Calculated properties

Mg5NbO6 in C2/m was studied in PBEsol, where its volume equals 9.8 A^3/atom.
Within r²SCAN+D3(BJ)-ATM+SOC, the AgAuMg2(110) surface in Fm-3m (11.5-Å-thick slab) is found to have an average DOS within approximately ±0.2 eV of the Fermi level of 0.332 states/eV per atom.
Within LDA, the HfP2Sc(110) surface in I4_1/amd (9.2-Å-thick slab) is found to have an average DOS within approximately ±0.2 eV of the Fermi level of 0.360 states/eV per atom.
Within HSE06, the In2STe(110) surface in Pmn2_1 (6.3-Å-thick slab) (remark: doubtful: it includes the strain energy of another functional's geometry) is found to have an E_surf of 0.08 J m-2.
Within PBEsol, the CoTa5(100) surface in C2/m (9.6-Å-thick slab) is found to have an E_surf of 3.16 J m-2.
Within BEEF-vdW, the AgInSeTe(11-20) surface in R3m (4.4-Å-thick slab) is found to have a conduction band minimum below the vacuum level of 4.18 eV.
The (110) surface of Ta3Cr in P4/mmm (4.5 Å film) was studied in HSE06 (remark: doubtful), where its average DOS within approximately ±0.2 eV of the Fermi level equals 1.089 states/eV per atom.
Within r2SCAN, a neutral Y antisite on the La site (Y_La) in La2Pt2Y in P4/mbm (calculated in a cell of 30 atoms) is found to have an average outward displacement of the defect's nearest neighbors of -0.067 Å and a maximum displacement of a host atom from its unrelaxed position of 0.086 Å.
Within r2SCAN, a neutral Al monovacancy (V_Al) in AlCrN2Ti4 in P-6m2 (calculated in a cell of 32 atoms) is found to have an average DOS within approximately ±0.4 eV of the Fermi level of 0.552 states/eV per atom, a spin polarisation in the vicinity of the Fermi level of 12.08 %, a total spin moment m_s of the cell of 15.16 μB and a largest single-site spin moment (m_max) of 3.152 μB.
Ni at the Nb position (Ni_Nb) in A15 niobium-germanium (site fraction 1/24) was studied in r2SCAN, where its cell parameter a equals 5.124 Å, its average bond length at the dopant site (14 nearest neighbors) equals 2.974 Å and its lattice volume change on a per-atom basis equals -1.306 %.
A neutral Nb antisite on the Ga site (Nb_Ga) in GaNNb2 in P6_3/mmc (32-atom cell, μ_i = μ_i(pure element)) was studied in r2SCAN (remark: doubtful: it relaxed to a cell whose proportions differ from the given one's by over 8%), where its ΔE_f equals 1.20 eV.
AgGe3Rh2Sc3 in Amm2 was studied in SevenNet-l3i5 (machine-learned potential), where its G_VRH equals 39.17 GPa, its Young's modulus (Voigt–Reuss–Hill average) equals 106.3 GPa, its highest Γ-point phonon frequency of the simulation cell equals 246.5 1/cm, its ν_H equals 0.357, its longitudinal sound velocity v_l (polycrystalline) equals 4.999 km/s and its aggregate shear-wave velocity V_S equals 2.354 km/s.